Formula  Case  Functional  Remark  Result
TaN(001)/amorphous SiO2/TaN(001) with an excess of 4.0 O atoms nm⁻²  model's 39 N atoms bonded to six Ta in the electrode in a stack  PBEsol on r2SCAN geometries  atoms' shifts narrowly missed their lab check; one small model of the interface  average N 1s core-level shift in the initial-state approximation, relative to the mean binding energy inside the electrode 0.06 eV; minimum initial-state N 1s core-level shift relative to the mean line inside the electrode -0.62 eV; maximum initial-state ΔEB(N 1s) relative to the mean EB inside the electrode 0.51 eV
(Mg, Si) co-doped layered hexagonal GaN with 16.7% Mg and 16.7% Si on the cation sites, layers held flat  stress-free, one quasi-random Ga32Mg8Si8N48 cell  LDA  the same calculation in HSE06 missed its lab check  theoretical bandgap (counting any defect levels) 1.74 eV